Simulation summary

* YBiCoO₄(O₂) (P1̄, #2): r2SCAN+U+rVV10 net magnetic moment 0.06 μB/atom
* Sb2As2Se3 (R-3m): r2SCAN+D4 net magnetic moment 0.00 μB/atom
* Bi₂S₅ (bismuth sulfide) (C2, #5): DFT-r2SCAN net magnetic moment 0.00 μB/atom
* Ag₆O(SeO₄)₂ (Fm3̄m, #225): DFT-HSE06 net magnetic moment 0.00 μB/atom
* Pb4OS3 (Pm-3m): r2SCAN+rVV10 net magnetic moment 0.00 μB/atom
* Ba₂NiAs₂ (barium nickel arsenide) (Cmce, #64): DFT-r2SCAN net magnetic moment 0.00 μB/atom
* YScMnNiIr (P4/nmm): DFT-r2SCAN (remark: the magnetic order is undecided) net magnetic moment 0.92 μB/atom
* LaHfO (lanthanum hafnium oxide) (Pmma, #51): DFT-r2SCAN net magnetic moment 0.00 μB/atom
* CrGe₄ (chromium germanide) (Cmmm, #65): DFT-r2SCAN net magnetic moment 0.00 μB/atom
* KNaBaMgI₆ (Cc, #9): DFT-r2SCAN net magnetic moment 0.00 μB/atom
* CuSe (P-3m1): r2SCAN+rVV10 net magnetic moment 0.00 μB/atom
* MnFe₂B₄ (manganese iron boride) (Immm, #71): DFT-r2SCAN net magnetic moment 0.00 μB/atom
* HfRu₂Se₆ (hafnium ruthenium selenide) (Pnnm, #58): r2SCAN+rVV10 net magnetic moment 0.00 μB/atom
* Ni₃Ga₂As (nickel gallium arsenide) (Pnma, #62): DFT-PBEsol net magnetic moment 0.00 μB/atom
* Sr₂In₃N₂ (strontium indium nitride) (Pmmn, #59): DFT-r2SCAN net magnetic moment 0.00 μB/atom
* ZrTi₂C (zirconium titanium carbide) (P3̄m1, #164): DFT-r2SCAN net magnetic moment 0.00 μB/atom